Calculated properties

According to r2SCAN, Cu2TlTe2 in P-3m1 has a formation energy of -0.16 eV per atom. When Cu2TlTe2 (I4/mmm) is measured, the formation enthalpy is -94.3 kJ/mol, or -0.195 eV/atom (298 K, EMF).
At the r2SCAN level, Pt7Li4As6 in Im-3m shows a formation energy of -0.60 eV per atom.
At the HSE06 level, Cs2BeAlTiO8As in Pc shows a formation energy of -2.44 eV per atom.
At the r2SCAN level, MnNi12Ge2Si10 in Pmmm shows a formation energy of -0.40 eV per atom.
At the r2SCAN+rVV10 level, AlCa3N3 in P21/c shows a formation energy of -1.26 eV per atom.
According to r2SCAN, Fe6Sb3As in P63/m has a formation energy of 0.09 eV per atom.
At the r2SCAN level, AlTeAt in Pnma shows a formation energy of -0.57 eV per atom.
At the r2SCAN+D4 level, 1T-germanium ditelluride in P-3m1 shows a formation energy of 0.09 eV per atom.